Calculated properties

| compound | space group | method | elastic stiffness C44 [GPa] | elastic stiffness C55 [GPa] | elastic stiffness C66 [GPa] |
|---|---|---|---|---|---|
| Li3NbO4 | Pmn21 | DFT-r2SCAN | 38.4 | 44.4 | 32.8 |